Computed values

Compound  Case  Theory  Remark  Segregation energy from the same sort of site in bulk NiSi (negative if bound) (most stable site) [eV]
Ru on the Ni site at the (011) twin boundary in MnP-type NiSi  areal solute density 1.51 atoms/nm²  PBEsol  not checked against measurements  -0.08